[r2SCAN meta-GGA] hexagonal BaKSb (P6_3/mmc, #194): calculated energy band gap = 0.69 eV